Calculated properties

At the rev-vdW-DF2 level, VHf2SSe5 [Cm] (on the lattice of VPt2SSe5) shows a theoretical band gap of 0.00 eV. According to PET-MAD-S 1.6+D3(BJ) (machine-learned potential), Al7P2As3Sb2 [R3m] (remark: without LO-TO splitting) has a highest zone-center phonon frequency of 452 cm-1. At the DFT-HSE06 level, Li6PO5I [F-43m] shows a volume of 11.4 Å³/atom. At the MACE-MPA-0 (machine-learned potential) level, Ag2CuNTe4 [P-421m] (remark: doubtful: it relaxed to a cell whose proportions differ from the given one's by over 8%) shows a volume of 26.7 Å³/atom. At the DFT (LDA) level, NiCoVSi3 [R3m] (under uniaxial strain of +0.75% in the [1-100] direction) (remark: doubtful: the gap is so narrow that the bands may be crossed or inverted) shows a theoretical band gap of 0.02 eV. According to DFT-HSE06, TaMo2TiS8 [P-6m2] has a density of states within about 0.4 eV of the Fermi level of 0.194 states/eV per atom. According to DFT-PBEsol, rock-salt GaTe [Fm-3m] has a density of states within about 0.2 eV of the Fermi level of 0.376 states/eV per atom and a mean Fermi velocity of 12.08 10⁵ m/s. At the DFT-r2SCAN level, AgNa4I5 [R-3m] shows a volume of 32.5 Å³/atom. At the r2SCAN+rVV10 level, WCu8 [I4/mmm] (on the lattice of WNi8) shows a density of states within about 0.2 eV of the Fermi level of 0.539 states/eV per atom. At the DFT-PBEsol level, Mg4NaPAs2 [P4/mmm] (remark: without LO-TO splitting) shows a highest zone-center phonon frequency of 322 cm-1. According to DFT-r2SCAN, CdMg4Se3Te2 [Cm] has a density of 3.963 g/cm³, a mean distance to the nearest neighbour of 2.632 Å, a lattice constant a of 14.46 Å, a lattice constant b of 4.380 Å, a lattice constant c of 10.71 Å and a β of the conventional cell of 119.9 °. At the DFT-r2SCAN level, Ni7Mo [P-6m2] ((0001)-plane biaxial strain: +1%, cell clamped out of plane) shows a theoretical band gap of 0.00 eV. According to DFT-HSE06, NiIr2Cu3 [Pmmm] has a density of states within about 0.2 eV of the Fermi level of 0.478 states/eV per atom, a shear modulus (Hill average) of 71.12 GPa, a Young's modulus (Hill average) of 191.4 GPa, a Poisson's ratio (Hill average) of 0.345, a longitudinal speed of sound in a polycrystal of 4.630 km/s and a transverse speed of sound in a polycrystal of 2.250 km/s. At the DFT-r2SCAN level, Bi2NdO4Cl [P4/mmm] shows a formation energy of -2.21 eV/atom. According to BLYP, Sn4Au4YLa3 [C2/m] has a density of states within about 0.4 eV of the Fermi level of 0.491 states/eV per atom. According to MGGAC, CsAuHgS2 [Cmme] has a hole mass (harmonic mean over directions) of 0.764 m_e. According to PBEsol+DMFT, Ni2Co7 [Immm] has a theoretical band gap of 0.00 eV. At the DFT-PBEsol level, Al6OsReU4 [P-3m1] (under uniaxial strain of +3% in the [0001] direction) shows a net magnetic moment of 0.67 μB/atom. According to B3PW91, A-type Y2O3 [P-3m1] (under uniaxial strain of -3% in the [11-20] direction) has a theoretical smallest direct gap of 6.363 eV. In the lab, unstrained Y2O3 (Ia-3) shows a band gap of 5.6 eV (approximate). At the DFT-PBEsol level, Pd5Fe2 [C2/c] shows a lattice constant a of 12.04 Å, a lattice constant b of 4.640 Å, a lattice constant c of 6.989 Å, a density of 10.98 g/cm³, a mean distance to the nearest neighbour of 2.619 Å and a β of the conventional cell of 94.11 °. According to HSE06+D3(BJ), ordered TiCl1.5Br1.5 [Amm2] (biaxial ε∥ = -1.5%, (010) plane) has a theoretical smallest direct gap of 1.526 eV. According to SCAN, MnCu5P [P4/mmm] has a net magnetic moment of 0.66 μB/atom. At the EAM (force field) level, AuTi2Zr2 [Cmmm] (remark: doubtful: it relaxed to a cell whose proportions differ from the given one's by over 8%) shows a shear modulus (Hill average) of 25.87 GPa, a Young's modulus (Hill average) of 71.97 GPa, a Poisson's ratio (Hill average) of 0.391, a longitudinal speed of sound in a polycrystal of 4.290 km/s, a transverse speed of sound in a polycrystal of 1.816 km/s and an elastic Debye temperature of 224.8 K. At the WC level, Al4Cu4NiCo [Cm] shows a density of states within about 0.2 eV of the Fermi level of 0.535 states/eV per atom.